Cu3 Fe1 S2 Se2 [Cmm2, no. 35] by GGA-PBEsol -> electronic DOS in a window of about ±0.2 eV centered on the Fermi energy 0.355 states/eV per atom, DOS spin polarization near E_F 95.71 %, largest atomic spin magnetic moment 2.486 Bohr magnetons
Hf1 Mo3 N4 [C2/m, no. 12], -2% uniaxial strain parallel to [001] by r2SCAN meta-GGA -> electronic DOS in a window of about ±0.2 eV centered on the Fermi energy 0.326 states/eV per atom, elastic strain energy 5.917 meV atom⁻¹, longitudinal stress in uniaxial tension (+) or compression (−) -9.057 GPa
Ir4 Ta3 Ti1 [P4/mmm, no. 123] by r2SCAN meta-GGA -> electronic DOS in a window of about ±0.2 eV centered on the Fermi energy 0.670 states/eV per atom
MoRuCo2 [I4/mmm] by WC -> electronic DOS in a window of about ±0.2 eV centered on the Fermi energy 1.126 states/eV per atom, mean magnitude of the group velocity on the Fermi surface 2.648 10⁵ m/s
Ca4Ir2Rh2AlGa [C2] by HISS -> electronic DOS in a window of about ±0.2 eV centered on the Fermi energy 0.284 states/eV per atom
Be2 Si1 [Fm-3m, no. 225] by DFT-LDA -> electronic DOS in a window of about ±0.2 eV centered on the Fermi energy 0.135 states/eV per atom
1T-niobium disulfide, -1% uniaxial strain parallel to [0001] by GFN1-xTB (tight binding) (remark: doubtful: it relaxed to a cell whose proportions differ from the given one's by over 8%) -> electronic DOS in a window of about ±0.2 eV centered on the Fermi energy 1.129 states/eV per atom, mean magnitude of the group velocity on the Fermi surface 2.023 10⁵ m/s, elastic strain energy 1.074 meV atom⁻¹, longitudinal stress in uniaxial tension (+) or compression (−) -1.801 GPa
B1 indium antimonide, at 1 GPa by vdW-DF-C09 -> electronic DOS in a window of about ±0.2 eV centered on the Fermi energy 0.631 states/eV per atom, mean magnitude of the group velocity on the Fermi surface 9.902 10⁵ m/s
O1 Sb1 Te1 [I4/mmm, no. 139] by GGA-PBEsol -> electronic DOS in a window of about ±0.2 eV centered on the Fermi energy 0.196 states/eV per atom
Cu2 Lu1 Mg1 [Fm-3m, no. 225] by HSE06 hybrid DFT -> electronic DOS in a window of about ±0.2 eV centered on the Fermi energy 0.600 states/eV per atom, mean magnitude of the group velocity on the Fermi surface 6.361 10⁵ m/s
Cd2 Hg1 S1 Se2 [P-3m1, no. 164] by WC -> electronic DOS in a window of about ±0.2 eV centered on the Fermi energy 0.399 states/eV per atom
uranium nitride chloride [P4/nmm, no. 129] by vdW-DF2 (remark: doubtful) -> electronic DOS in a window of about ±0.2 eV centered on the Fermi energy 1.167 states/eV per atom, DOS spin polarization near E_F 100 %
Cu1 F5 Hg1 [C2/m, no. 12] by GGA-PBEsol -> electronic DOS in a window of about ±0.2 eV centered on the Fermi energy 0.254 states/eV per atom, DOS spin polarization near E_F 27.79 %, largest atomic spin magnetic moment 0.605 Bohr magnetons
Co1 Ir1 Si1 [P4/nmm, no. 129] by r2SCAN meta-GGA -> electronic DOS in a window of about ±0.2 eV centered on the Fermi energy 0.993 states/eV per atom, Voigt–Reuss–Hill shear modulus 99.62 GPa, VRH Young's modulus 266.6 GPa, single-crystal elastic constant C11 380.1 GPa, single-crystal elastic constant C12 212.8 GPa, single-crystal elastic constant C13 196.0 GPa
TaC [P-62m], on the lattice of TaN by AM05 -> electronic DOS in a window of about ±0.2 eV centered on the Fermi energy 0.653 states/eV per atom
Au4 B1 [R-3m, no. 166], (0001) biaxial strain, ε_∥ = -2.4%, ε_⊥ = 0 by MS-B86bl -> electronic DOS in a window of about ±0.2 eV centered on the Fermi energy 0.329 states/eV per atom